* hexagonal Ge2KO9V3 (#194): Boltzmann equation in r2SCAN+U average frequency-normalised phonon broadening at room temperature at the r2SCAN+U level 9.0 %
* quadruple perovskite Cu3O12Sn4Sr: Boltzmann equation in r2SCAN+U average frequency-normalised phonon broadening at room temperature at the r2SCAN+U level 1.1 %
* rhombohedral MnO3Zr (#148), temperature: 300: Boltzmann equation in r2SCAN+U average frequency-normalised phonon broadening at room temperature at the r2SCAN+U level 2.7 %, relative contribution of phonon coherences to the lattice thermal conductivity at room temperature (BTE, r2SCAN+U) 6.12 %
* SrMnTeO6 (P312): Boltzmann equation in r2SCAN+U average frequency-normalised phonon broadening at room temperature at the r2SCAN+U level 0.9 %
* orthorhombic FeO4Sb (#65), temperature: 300: Boltzmann equation in r2SCAN+U average frequency-normalised phonon broadening at room temperature at the r2SCAN+U level 1.0 %, relative contribution of phonon coherences to the lattice thermal conductivity at room temperature (BTE, r2SCAN+U) 0.80 %
* monoclinic Au2GeNiO4 (#13), temperature: 300: Boltzmann equation in r2SCAN+U average frequency-normalised phonon broadening at room temperature at the r2SCAN+U level 1.1 %, relative contribution of phonon coherences to the lattice thermal conductivity at room temperature (BTE, r2SCAN+U) 2.11 %
* monoclinic CuMgO7V2 (#9), temperature: 300: Boltzmann equation in r2SCAN+U average frequency-normalised phonon broadening at room temperature at the r2SCAN+U level 4.6 %, fraction of the lattice thermal conductivity from wave-like tunneling at room temperature in r2SCAN with a Hubbard U correction 38.8 %
* tetragonal LiNiO4V (#91), temperature: 300: Boltzmann equation in r2SCAN+U average frequency-normalised phonon broadening at room temperature at the r2SCAN+U level 2.4 %, relative contribution of phonon coherences to the lattice thermal conductivity at room temperature (BTE, r2SCAN+U) 9.34 %
* tetragonal Ba2Cu3GdO6 (#123): Boltzmann equation in r2SCAN+U average frequency-normalised phonon broadening at room temperature at the r2SCAN+U level 3.2 %
* antipovite (Cu5O10P2), temperature: 300: Boltzmann equation in r2SCAN+U average frequency-normalised phonon broadening at room temperature at the r2SCAN+U level 6.0 %, relative contribution of phonon coherences to the lattice thermal conductivity at room temperature (BTE, r2SCAN+U) 33.72 %
* monoclinic O3Rb (#14): Boltzmann equation in r2SCAN+U average frequency-normalised phonon broadening at room temperature at the r2SCAN+U level 65.0 %
* Mn4OF6 (P42/nmc): Boltzmann equation in r2SCAN+U average frequency-normalised phonon broadening at room temperature at the r2SCAN+U level 9.2 %